Computed values

Formula, Case, Method, Remark, Result
amorphous oxide with a metal composition of In:Ga:Zn = 5:1:6, "O atom (neighbours Zn at 1.90 Å (which has 4 O), Zn at 1.90 Å (4 O), Zn at 2.00 Å (4 O), Zn at 2.05 Å (4 O)), quenched sample no. 6, free of defects", LAK ΔSCF on r2SCAN geometries, not checked against measurements; a learned potential made the glass, ΔE_B(O 1s) with respect to the pristine-film O average 0.02 eV
bare h-La₂O₃(0001), "surface O atom (bonded to 3 La, and to C of the adsorbate; 0.4 Å above the adsorbate-free surface's top heavy atom) beside intact adsorbed acetylacetone (enol), adsorbate coverage of 0.83 per nm²", HSE06 ΔSCF on r2SCAN+rVV10 geometries, "its lab check passed, but had no case like this; the substrate's O line converged slowly; at best metastable, as a reacted form is lower; a little less sure, as it converged slowly", O 1s relative binding energy (substrate line set to zero) 2.12 eV
HfO₂/SiO₂/Si(001) stack (model 2), O atom (bonded to 2 Si at 1.63 to 1.64 Å with an angle of 151°; 2.0 Å from the defect's centre; 0.1 Å into the Si from the Si/SiO2 interface at the channel's lower face) at a Si dangling bond (backed by two Si and one O) with added F (charge 0; at the Si/SiO2 interface at the channel's lower face) in a stack, HSE06 ΔSCF, atoms' shifts narrowly missed their lab check; one small model of the interface; includes this model's interface dipole, "O 1s XPS peak shift on the binding-energy scale, measured from the mean position inside the defect-free amorphous SiO₂ covering the top of the channel -1.29 eV"
monoclinic HfO₂, "pair made of Ta substituting for Hf and La substituting for Hf, charge 0, atom: O with 1 Ta at 1.96 Å and 2 Hf at 2.13 to 2.18 Å, 2.0 Å from the defect", PBEsol ΔSCF on r2SCAN geometries, such values missed their lab check, O 1s binding energy shift with respect to the corresponding site in the pristine bulk 0.37 eV; O 1s core-level shift with respect to the site-averaged pristine bulk value 0.13 eV
a-InGaO (In:Ga = 1:2), "O atom (neighbours Ga at 1.81 Å (which has 4 O), Ga at 1.88 Å (5 O), In at 2.14 Å (6 O)), quenched sample no. 6, free of defects", r2SCAN ΔSCF, not checked against measurements; a learned potential made the glass, ΔE_B(O 1s) with respect to the pristine-film O average -0.37 eV
amorphous HfO2 on amorphous SiO2, O atom (bonded to 1 Si at 1.59 Å and 1 Hf at 2.08 Å with an angle of 131°; 2.5 Å from the defect's centre; 0.5 Å into the amorphous SiO2 from the interface) at interstitial H (charge -1; 0.4 Å into the amorphous SiO2 from the interface) in a stack, PBEsol ΔSCF on HSE06 geometries, atoms' shifts narrowly missed their lab check; one small model of the interface; includes a wider rearrangement of the stack; includes this model's interface dipole, "O 1s core-electron binding energy shift (ΔCEBE), zeroed at the interior average of the amorphous HfO₂ film without the defect -0.04 eV; initial-state contribution to the O 1s core-level shift relative to the mean line position inside defect-free amorphous HfO₂ -0.79 eV; final-state contribution to the O 1s core-level shift relative to the mean line inside defect-free amorphous HfO₂ 0.75 eV"
HfO₂ on (001) silicon, O atom (bonded to 3 Hf at 2.04 to 2.07 Å; 2.6 Å from the defect's centre; 3.6 Å into the amorphous HfO2 from the interface) at an O vacancy (charge 0; 5.3 Å into the amorphous HfO2 from the interface) in a stack, HSE06 ΔSCF, atoms' shifts narrowly missed their lab check; one small model of the interface, "O 1s core-electron binding energy shift (ΔCEBE), zeroed at the interior average of the amorphous HfO₂ film without the defect -0.31 eV"
H-terminated Si(110) (one H per top-layer Si atom), "O atom (in CH3O2; bonded to C, and to Si of the surface) of reacted HCOOH (turned into CH3O2 (with H from the slab, on Si)), adsorbate coverage of 0.80 per nm²", r2SCAN ΔSCF on r2SCAN+rVV10 geometries, not checked against measurements; other products may be lower, O 1s core-electron binding energy shift (ΔCEBE) relative to O bound to C in an isolated HCOOH molecule -2.46 eV; initial-state term of ΔE_B(O 1s) relative to O attached to C in HCOOH gas 0.28 eV; final-state component ΔE_final of the O 1s shift from O bonded to C in HCOOH gas -2.74 eV